Computed values

[r2SCAN] diffusion of the interstitial B along the coincidence interface of tetragonal MoSi2(110) with Ti-terminated TiN(111), 4:9 coincidence cell, rotation angle 0.1°, TiN strained by 0.9% and 0.6% (remark: this method missed its lab check; an idealized interface): segregation energy from the same defect in bulk MoSi2 (negative if bound) = -1.53 eV